{"formula": "Cu2HgSiTe3Se", "sg": "Cm", "case": "holes", "xc": "HSE06+SOC", "Seebeck coefficient (1e+18 cm⁻³ doping, 300 K) [uV/K]": 359, "Seebeck coefficient (1e+19 cm⁻³ doping, 300 K) [uV/K]": 181, "Seebeck coefficient (1e+20 cm⁻³ doping, 300 K) [uV/K]": 83, "Seebeck coefficient (1e+21 cm⁻³ doping, 300 K) [uV/K]": 36}
{"formula": "tetragonal Cu3AsS4", "case": "electron transport", "xc": "HSE06+SOC", "Seebeck coefficient (1e+18 cm⁻³ doping, 300 K) [uV/K]": -450, "Seebeck coefficient (1e+19 cm⁻³ doping, 300 K) [uV/K]": -257, "Seebeck coefficient (1e+20 cm⁻³ doping, 300 K) [uV/K]": -100, "Seebeck coefficient (1e+21 cm⁻³ doping, 300 K) [uV/K]": -30}
{"formula": "CaGe(PO4)2", "sg": "C2/c", "case": "electron transport", "xc": "r2SCAN+SOC", "Seebeck coefficient (1e+18 cm⁻³ doping, 300 K) [uV/K]": -451, "Seebeck coefficient (1e+19 cm⁻³ doping, 300 K) [uV/K]": -257, "Seebeck coefficient (1e+20 cm⁻³ doping, 300 K) [uV/K]": -98, "Seebeck coefficient (1e+21 cm⁻³ doping, 300 K) [uV/K]": -55}
{"formula": "NbIrSi", "sg": "Pnma", "case": "electron transport", "xc": "HSE06+SOC", "Seebeck coefficient (1e+18 cm⁻³ doping, 300 K) [uV/K]": -1, "Seebeck coefficient (1e+19 cm⁻³ doping, 300 K) [uV/K]": -1, "Seebeck coefficient (1e+20 cm⁻³ doping, 300 K) [uV/K]": -2, "Seebeck coefficient (1e+21 cm⁻³ doping, 300 K) [uV/K]": -7}
{"formula": "Ba2Ta6O15(TeO3)2", "sg": "C2/m", "case": "electron transport", "xc": "HSE06+SOC", "Seebeck coefficient (1e+18 cm⁻³ doping, 300 K) [uV/K]": -537, "Seebeck coefficient (1e+19 cm⁻³ doping, 300 K) [uV/K]": -343, "Seebeck coefficient (1e+20 cm⁻³ doping, 300 K) [uV/K]": -183, "Seebeck coefficient (1e+21 cm⁻³ doping, 300 K) [uV/K]": -90}
{"formula": "SrSnS3", "sg": "Pnma", "case": "electrons", "xc": "r2SCAN+SOC", "remark": "The undoped crystal's own electrons and holes change the coefficient by 10 μV/K or more up to 10¹⁸ per cm³ at 900 K, and the second set's often at heavier doping and lower temperature too. Those values hang on the gap, and on giving electrons and holes the same relaxation time. r2SCAN usually makes a gap too narrow. HSE06 gives these bands a gap of 1.61 eV", "Seebeck coefficient (1e+18 cm⁻³ doping, 300 K) [uV/K]": -525, "Seebeck coefficient (1e+19 cm⁻³ doping, 300 K) [uV/K]": -329, "Seebeck coefficient (1e+20 cm⁻³ doping, 300 K) [uV/K]": -151, "Seebeck coefficient (1e+21 cm⁻³ doping, 300 K) [uV/K]": -35}
{"formula": "Ba4OBr6", "sg": "P63mc", "case": "electron transport", "xc": "r2SCAN+SOC", "Seebeck coefficient (1e+18 cm⁻³ doping, 300 K) [uV/K]": -604, "Seebeck coefficient (1e+19 cm⁻³ doping, 300 K) [uV/K]": -408, "Seebeck coefficient (1e+20 cm⁻³ doping, 300 K) [uV/K]": -227, "Seebeck coefficient (1e+21 cm⁻³ doping, 300 K) [uV/K]": -82}
{"formula": "Ti3SnO8", "sg": "P2", "case": "electron transport", "xc": "r2SCAN+SOC", "Seebeck coefficient (1e+18 cm⁻³ doping, 300 K) [uV/K]": -578, "Seebeck coefficient (1e+19 cm⁻³ doping, 300 K) [uV/K]": -381, "Seebeck coefficient (1e+20 cm⁻³ doping, 300 K) [uV/K]": -192, "Seebeck coefficient (1e+21 cm⁻³ doping, 300 K) [uV/K]": -63}
{"formula": "CsHS2O6F2", "sg": "C2/c", "case": "electron transport", "xc": "r2SCAN+SOC", "Seebeck coefficient (1e+18 cm⁻³ doping, 300 K) [uV/K]": -422, "Seebeck coefficient (1e+19 cm⁻³ doping, 300 K) [uV/K]": -230, "Seebeck coefficient (1e+20 cm⁻³ doping, 300 K) [uV/K]": -77}
{"formula": "Cd3BeSe4", "sg": "P-43m", "case": "hole transport", "xc": "r2SCAN+SOC", "Seebeck coefficient (1e+18 cm⁻³ doping, 300 K) [uV/K]": 594, "Seebeck coefficient (1e+19 cm⁻³ doping, 300 K) [uV/K]": 396, "Seebeck coefficient (1e+20 cm⁻³ doping, 300 K) [uV/K]": 206, "Seebeck coefficient (1e+21 cm⁻³ doping, 300 K) [uV/K]": 81}
{"formula": "BiN2F5", "sg": "Immm", "case": "electrons", "xc": "HSE06+SOC", "Seebeck coefficient (1e+18 cm⁻³ doping, 300 K) [uV/K]": -550, "Seebeck coefficient (1e+19 cm⁻³ doping, 300 K) [uV/K]": -353, "Seebeck coefficient (1e+20 cm⁻³ doping, 300 K) [uV/K]": -170, "Seebeck coefficient (1e+21 cm⁻³ doping, 300 K) [uV/K]": -54}
{"formula": "Ca2MgMoO6", "sg": "P21/c", "case": "holes", "xc": "r2SCAN+SOC", "remark": "The holes are so heavy that they may hop rather than move in bands, which the calculation assumes", "Seebeck coefficient (1e+18 cm⁻³ doping, 300 K) [uV/K]": 802, "Seebeck coefficient (1e+19 cm⁻³ doping, 300 K) [uV/K]": 604, "Seebeck coefficient (1e+20 cm⁻³ doping, 300 K) [uV/K]": 406, "Seebeck coefficient (1e+21 cm⁻³ doping, 300 K) [uV/K]": 215}
{"formula": "BaSrInNbO6", "sg": "F-43m", "case": "electrons", "xc": "HSE06+SOC", "Seebeck coefficient (1e+18 cm⁻³ doping, 300 K) [uV/K]": -763, "Seebeck coefficient (1e+19 cm⁻³ doping, 300 K) [uV/K]": -565, "Seebeck coefficient (1e+20 cm⁻³ doping, 300 K) [uV/K]": -368, "Seebeck coefficient (1e+21 cm⁻³ doping, 300 K) [uV/K]": -177}
{"formula": "Ge2SiO6", "sg": "C2/c", "case": "holes", "xc": "HSE06+SOC", "remark": "The holes are so heavy that they may hop rather than move in bands, which the calculation assumes", "Seebeck coefficient (1e+18 cm⁻³ doping, 300 K) [uV/K]": 766, "Seebeck coefficient (1e+19 cm⁻³ doping, 300 K) [uV/K]": 568, "Seebeck coefficient (1e+20 cm⁻³ doping, 300 K) [uV/K]": 371, "Seebeck coefficient (1e+21 cm⁻³ doping, 300 K) [uV/K]": 178}
{"formula": "ZnGeSe2", "sg": "P3m1", "case": "electron transport", "xc": "HSE06+SOC", "Seebeck coefficient (1e+18 cm⁻³ doping, 300 K) [uV/K]": -431, "Seebeck coefficient (1e+19 cm⁻³ doping, 300 K) [uV/K]": -240, "Seebeck coefficient (1e+20 cm⁻³ doping, 300 K) [uV/K]": -92, "Seebeck coefficient (1e+21 cm⁻³ doping, 300 K) [uV/K]": -49}
{"formula": "BaZn2(BO3)2", "sg": "P212121", "case": "hole transport", "xc": "HSE06+SOC", "remark": "The holes are so heavy that they may hop rather than move in bands, which the calculation assumes", "Seebeck coefficient (1e+18 cm⁻³ doping, 300 K) [uV/K]": 815, "Seebeck coefficient (1e+19 cm⁻³ doping, 300 K) [uV/K]": 616, "Seebeck coefficient (1e+20 cm⁻³ doping, 300 K) [uV/K]": 418, "Seebeck coefficient (1e+21 cm⁻³ doping, 300 K) [uV/K]": 222}